At the HSE06 level, AgBiW2O8(112) (#82) (O-terminated, with 2 O beneath, from the bulk band edges) shows an ionization potential of 7.86 eV.

At the RPA+ on r2SCAN's orbitals level, K migration by the interstitial mechanism in La2O3 (hexagonal, charge +1) (remark: this method missed its lab check) shows a migration barrier (within the (0 0 1) plane) of 1.32 eV.

At the r2SCAN level, Pd21Ge8(100) (#88) (terminated by a half layer of Pd, with Pd and Pd beneath) shows an outer atoms move out from slab middle (Pd) of -0.28 Å.

According to HSE06, chalcopyrite CdGeP2(101) (terminated by a half layer of P, with Cd beneath, from the bulk band edges) has an ionization potential of 5.05 eV.